Computed values

Formula & Symmetry & System & Functional & Remark & Result \\
\hline
Pb$_{2}$ScNbO$_{6}$ (PSN) & Fm-3m & at the lattice parameters of Pb$_{2}$AlNbO$_{6}$ & r2SCAN meta-GGA & - & ⟨d$_{NN}$⟩ 2.105 Å; average Sc-site bond length (6 nearest neighbors) 1.994 Å \\
MgHgGe$_{2}$As$_{4}$ & I-4 & ε_[001] = +1.2%, uniaxial & r2SCAN meta-GGA & - & mean transverse strain ε$_{trans}$ -0.413 % \\
1T-platinum ditelluride & - & - & r2SCAN meta-GGA & - & bulk modulus K 41 GPa \\
Zr$_{3}$SnO & Pm-3m & - & HSE06 hybrid DFT & - & D(E) averaged from about 0.2 eV below to about 0.2 eV above E$_{F}$ 0.886 states/eV per atom \\
Ag$_{3}$CuNi$_{2}$Sn$_{2}$ & Amm2 & - & rev-vdW-DF2 & doubtful: it includes the strain energy of another functional's geometry & ΔE$_{f}$ 0.0 eV atom⁻¹ \\
VCo & Pm-3m & - & MS-B86bl & - & D(E) averaged from about 0.2 eV below to about 0.2 eV above E$_{F}$ 0.586 states/eV per atom; average Fermi velocity 3.038 10⁵ m/s; electron spin polarization in an energy window around E$_{F}$ 62.52 %; maximum local spin moment 1.413 μB \\
ScAgS$_{2}$ & P-42$_{1}$m & - & DFT (PBEsol) & - & C$_{13}$ 63.79 GPa; C$_{33}$ 109.2 GPa; C$_{44}$ 43.58 GPa; Voigt-Reuss-Hill Poisson ratio ν$_{VRH}$ 0.298; polycrystalline longitudinal elastic wave velocity v$_{l}$ 5.184 km/s; aggregate shear-wave velocity V$_{S}$ 2.779 km/s \\
Rb$_{2}$K$_{2}$CdP$_{2}$ & R-3m & - & PET-OMat-S (machine-learned potential) & - & volume 39 Å³/atom \\
AgAlSe2 & R-3m & on the lattice of AgAlS2 & DFT (PBEsol) & doubtful: two programs disagree under PBEsol & refractive index difference n$_{e}$ − n$_{o}$ 0.206 \\
SrGa$_{4}$O$_{7}$ & C2/c & ε_[010] = +0.75%, uniaxial & HSE06+BSE & - & index of refraction n at a wavelength of 589 nm accounting for electron-hole attraction 1.835 \\
Fr6H2BrCl3 & Cm & - & HSE06 hybrid DFT & - & m$_{e}$* 0.43 m0 \\
GaAlAsSb & Pmm2 & at 1.5 gigapascals & DFT (PBEsol) & - & volume 25 Å³/atom \\
SnPbGe$_{3}$Si$_{3}$ & Pm & - & SCAN & - & volume 25 Å³/atom \\
Sc$_{2}$Te & P-3m1 & - & MACE-MPA-0 (machine-learned potential) & - & volume 26 Å³/atom \\
ZrMoWO$_{8}$ & P3m1 & - & PET-OMat-S+D3(BJ) (machine-learned potential) & - & highest phonon frequency at q = 0 for the cell used in the calculation 992.4 1/cm \\
Zr$_{4}$CN & Cmmm & under biaxial strain of +2% in the (010) plane & TPSS & - & volume 17 Å³/atom \\
Hg$_{3}$S$_{2}$Se & R3m & - & LAK & doubtful: it includes the strain energy of another functional's geometry & ΔE$_{f}$ 0.0 eV atom⁻¹ \\
RbRhSe$_{2}$ & R3m & - & rev-vdW-DF2 & - & volume 24 Å³/atom \\
Mn2PtGe & P4/mmm & - & HSE06 hybrid DFT & - & D(E) averaged from about 0.2 eV below to about 0.2 eV above E$_{F}$ 0.312 states/eV per atom; electron spin polarization in an energy window around E$_{F}$ -4.92 %; isotropic shear modulus μ (Hill approximation) 44.88 GPa; isotropic Young's modulus in the Voigt–Reuss–Hill (VRH) scheme 118.3 GPa; C$_{11}$ 139.4 GPa; C$_{12}$ 72.03 GPa \\
SiGe & Pmma & - & r2SCAN meta-GGA & - & lowest zone-centre optic mode frequency (negative when imaginary) 108.6 1/cm; Tr(κ$_{L}$)/3 at 300 K 67.21 W/(m K); average lattice thermal conductivity of the isotopically pure crystal at 300 K 78.50 W/(m K) \\
C54-titanium disilicide & - & under biaxial strain of -1.2% in the (001) plane & DFT (PBEsol) & without LO-TO splitting & highest-frequency Γ mode without LO–TO splitting 444 1/cm \\
Li$_{2}$TlGaTe$_{4}$ & I-4 & ε_[001] = +2%, uniaxial & r2SCAN meta-GGA & - & lattice parameter along the a axis 6.389 Å; unit-cell parameter c 12.69 Å; calculated density 5.120 g cm⁻³; ⟨d$_{NN}$⟩ 2.698 Å; shortest Te–X distance (X in the first shell) 2.634 Å; distance from tellurium to the furthest atom in its first coordination sphere 2.883 Å \\
Pd$_{2}$AlSn$_{3}$ & Pn-3m & - & HSE06 hybrid DFT & - & ΔE$_{f}$ -0.5 eV atom⁻¹ \\
Cs3AgO2 & Ibam & - & MACE-MPA-0 (machine-learned potential) & - & volume 31 Å³/atom \\